First-principles data

formula  symmetry  case  method  remark  result
CoNi<sub>2</sub>Cu  #187  -  PET-OMat-S (machine-learned potential)  -  bulk modulus 181 GPa
ordered Al<sub>0.75</sub>Ga<sub>0.25</sub>P  #215  +1.5% [001] uniaxial strain  PET-OMat-S (machine-learned potential)  -  E<sub>strained</sub> − E<sub>unstrained</sub> 1.408 meV atom⁻¹; longitudinal stress in uniaxial tension (+) or compression (−) 1.411 GPa
Ca2TiNbO6  P4/mmm  -  DFT-PBEsol  -  formation enthalpy -3.03 eV/atom
Sn3N4  P31c  -  DFT-r2SCAN  -  CBM effective mass 0.12 m₀
ordered CsSn<sub>0.5</sub>Ge<sub>0.5</sub>I<sub>3</sub>  #123  pressurized to 1.5 GPa  DFT-PBE  -  atomic volume 43.3 Å³/atom
MnNbAs2  P-3m1  +2% biaxial strain in the (0001) plane  PW91  -  net magnetic moment μ 0.59 μB per atom
LaCo<sub>2</sub>BO<sub>6</sub>  #155  -  DFT-PBE  -  formation enthalpy -1.58 eV/atom
InGaS<sub>3</sub>  #12  -  DFT-r2SCAN  doubtful  m<sub>h</sub>* (harmonic average over directions) 1.022 m₀
Hf<sub>3</sub>NbO<sub>8</sub>  #25  under uniaxial strain of -2.25% in the [001] direction, other dimensions fixed  DFT-PBE  -  E<sub>strained</sub> − E<sub>unstrained</sub> 5.260 meV atom⁻¹; longitudinal stress in uniaxial tension (+) or compression (−) -6.560 GPa
ordered HfTe<sub>1.5</sub>S<sub>1.5</sub>  -  2D slab  DFT-r2SCAN  -  mean density of states in a window of roughly ±0.2 eV centred on E<sub>F</sub> 0.147 states/eV per atom
Mo3Nb3Al2C4  P-3m1  -1% uniaxial strain along [11-20]  DFT-PBE  -  average transverse strain 0.267 %
Si5C4Ge  I-4  -  DFT-PBE  doubtful  static dielectric constant ε<sub>0</sub> 12.7